DFT results

Cd4SeTe3 in P3m1, biaxially strained by +2% in the (0001) plane, cell otherwise fixed / r2SCAN (remark: doubtful) / strain energy: 6.834 meV per atom
SnRbBr3 in Pm-3m, +1% isotropic strain within the (111) plane / GW (G0W0@PBE) / calculated direct band gap: 1.233 eV
PbLi3 in Fm-3m, same cell size and shape as Li3Ga / PBE / mean nearest-neighbor separation: 2.763 Å / avg. NN distance at the Pb site (8 neighbors): 2.763 Å
NaBiO2 in R-3m / SevenNet-0 (machine-learned potential) / E_f: -1.35 eV per atom
TiTaSi2 in Cmmm / r2SCAN (remark: doubtful: it includes the strain energy of another functional's geometry) / E_f: -0.37 eV per atom
NbNaOH3 in P-1, at p = 6 GPa / RPBE / density of states within about 0.4 eV of the Fermi energy: 0.230 states/eV per atom
AlFe2Mo in I4/mmm / PBE / net magnetic moment μ: 0.00 μB/atom
Ruddlesden-Popper TiSr2O4 in I4/mmm, +2% isotropic strain within the (110) plane / LAK (remark: doubtful) / hole conductivity effective mass (directional harmonic mean): 1.590 mₑ